First-principles data

BaAgAu2In in I-4m2
functional: r²SCAN
bulk modulus: 63 GPa

NaCdBi in P6_3mc
functional: r2SCAN+rVV10
solar absorptance of an opaque sample: 53 %
visible light transmittance of a 10 nm film: 19 %
width of the hyperbolic region: 0.00 eV
interband ε2 averaged over 800–2500 nm: 7.2

Fe(NH3)2C2O4 in C2/c
functional: r2SCAN+U+rVV10
Vzz(Fe): 19.6 ×10²¹ V/m²
EFG asymmetry parameter η at the Fe site: 0.30
Vzz(C): 3.62 ×10²¹ V/m²
EFG asymmetry parameter η at the C site: 0.28
Vzz(N): -5.69 ×10²¹ V/m²
EFG asymmetry parameter η at the N site: 0.10

SrMgAu2In in I-4m2
functional: r²SCAN
real part of the dielectric function at 633 nm: -17
imaginary part of the relative permittivity at 633 nm: 9.5

Y2Pd5Cu5 in Pmmm
functional: r²SCAN
calculated Eg: 0.0 eV

Zr4SnSb7 in Pm
functional: r²SCAN
nearest-neighbour bond length d(Sn–Sb): 2.91 angstrom
minimum Sb–Sb interatomic distance: 2.94 angstrom
nearest-neighbour bond length d(Zr–Sb): 2.94 angstrom
nearest-neighbour bond length d(Zr–Sn): 2.97 angstrom

Ba2LaGaTe5 in P-1
functional: r2SCAN+rVV10 shifted to the HSE06 gap
calculated optical absorption onset relative to Eg: 0.65 eV
photon energy hν at the 10 per micron onset of direct absorption: 2.75 eV
589 nm absorption coefficient due to k-conserving transitions: 0.28 per μm
photovoltaic efficiency limit of a 0.5 μm film from direct optical transitions: 12.8 %

SrNiGe2 in Cmcm
functional: r²SCAN
absorption cross section per particle volume (C_abs/V) for a small sphere immersed in water, 400 to 700 nm: 20 μm²/μm³
absorption cross section per particle volume (C_abs/V) for a small sphere immersed in water, 700 to 1350 nm: 8.8 μm²/μm³

C24H34Cl4N2O4Ti in P-1
functional: HSE
calculated minimum vertical gap between the valence and conduction bands: 2.88 eV
calculated E_gap with SO coupling: 2.77 eV

Co4As3P in Pm
functional: r²SCAN
heat of formation: -0.3 eV per atom

Rh6Ir2Pt in C2/m
functional: r²SCAN
elastic tensor component C44: 202 GPa
elastic tensor component C55: 154 GPa
elastic tensor component C66: 209 GPa
elastic tensor component C15: 32.1 GPa
elastic tensor component C25: -0.9 GPa
elastic tensor component C35: -32.6 GPa

SmPtAl in Pnma
functional: r²SCAN
bulk modulus: 115 GPa

LaSc2Ga4 in Immm
functional: r²SCAN
maximum ρλ over the transport axes: 37.6 ×10⁻¹⁶ Ω m²

pyrope garnet Mg3Al2Si3O12
functional: r²SCAN
Vzz(Mg): -1.09 ×10²¹ V/m²
EFG asymmetry parameter η at the Mg site: 0.45
Mg quadrupolar coupling constant CQ (absolute value): 5.26 MHz
highest NQR transition frequency for Mg: 1.52 MHz
Vzz(Al): 0.28 ×10²¹ V/m²
EFG asymmetry parameter η at the Al site: 0.00

K3FeAs2 in Ibam
functional: r2SCAN+rVV10
E_above_hull: 32 meV atom⁻¹
energy of cohesion: 2.74 eV per atom
calculated density: 3.02 g/cm3

Sr2Pd3AgGa4 in P-4m2
functional: r²SCAN
lightness (L*): 88
a* value: -2
CIELAB b* (+ yellow, − blue): 7
chroma C*: 7